First-principles data

Within r2SCAN+rVV10, barium iodate (P21/c) is found to have a total magnetic moment per atom of 0.00 μB/atom.
Within r2SCAN+U, VMg3O4 (P2/c) is found to have a total magnetic moment per atom of 0.00 μB/atom.
Within DFT-r2SCAN, In6PbTlO12 (R-3) is found to have a total magnetic moment per atom of 0.00 μB/atom.
YTc2 (Pnnm) was studied in DFT-r2SCAN, where its total magnetic moment per atom equals 0.00 μB/atom.
SnZr3O8 (P-43m) was studied in DFT-r2SCAN, where its total magnetic moment per atom equals 0.00 μB/atom.
Within DFT-r2SCAN, OsMo4Ta3Hf4 (R3m) is found to have a total magnetic moment per atom of 0.00 μB/atom.
Zn7MgSe8 (F-43m) was studied in r2SCANh, where its total magnetic moment per atom equals 0.00 μB/atom.
Rb11Ag3O5 (R3m) was studied in rev-vdW-DF2, where its total magnetic moment per atom equals 0.00 μB/atom.
WYBaRbO6 (F-43m) was studied in DFT-r2SCAN, where its total magnetic moment per atom equals 0.00 μB/atom.
Within DFT (LDA), AlCo2Ge2 (P3m1) is found to have a total magnetic moment per atom of 0.00 μB/atom.
NaLaSn2P4Se6S6 (P1) was studied in DFT-r2SCAN, where its total magnetic moment per atom equals 0.00 μB/atom.
Within r2SCAN+U, LaVO4 (P21/c) is found to have a total magnetic moment per atom of 0.00 μB/atom.
Within r2SCAN+rVV10, Be5GeAs2Se4 (P-4m2) is found to have a total magnetic moment per atom of 0.00 μB/atom.
Within r2SCAN+rVV10, CsKSb2S4 (C2) is found to have a total magnetic moment per atom of 0.00 μB/atom.
Within DFT-r2SCAN, Cd2CeBa2As4 (R-3m) is found to have a total magnetic moment per atom of 0.00 μB/atom.
Within DFT-r2SCAN, NdCrBeB3 (Cmmm) (remark: 4f moments left out) is found to have a total magnetic moment per atom of 0.00 μB/atom.
WVKO6 (Cc) was studied in DFT-r2SCAN, where its total magnetic moment per atom equals 0.00 μB/atom.
Ga2Hf9MgSb4 (I-42m) was studied in r2SCAN+rVV10, where its total magnetic moment per atom equals 0.00 μB/atom.
Within DFT-r2SCAN, BeRu2Ti (Fm-3m) is found to have a total magnetic moment per atom of 0.00 μB/atom.
InBaSbF (P4/nmm) was studied in r2SCAN+rVV10, where its total magnetic moment per atom equals 0.00 μB/atom.
Within DFT-r2SCAN, Mg2SiO4 (P-3m1) is found to have a total magnetic moment per atom of 0.00 μB/atom.
Bi2Pb4Te (R-3m) was studied in r2SCAN+rVV10, where its total magnetic moment per atom equals 0.00 μB/atom.
InRh2Sc (P4/mmm) was studied in DFT-r2SCAN, where its total magnetic moment per atom equals 0.00 μB/atom.
Within DFT-r2SCAN, Cu2LiS2 (I-42d) is found to have a total magnetic moment per atom of 0.00 μB/atom.